{"formula": "rutile (titanium dioxide)", "case": "substitutional tungsten on the titanium site (W_Ti), total magnetic moment 0 μB for q = +2 and 1 μB for q = +1", "xc": "HISS", "remark": "depends on the cell's size; from an extrapolated curve; such values missed their lab check", "relaxation energy in charge state +1, from the equilibrium geometry of charge state +2 [eV]": 1.11, "Huang–Rhys factor S for relaxation in charge state +1 from the geometry of charge state +2": 25}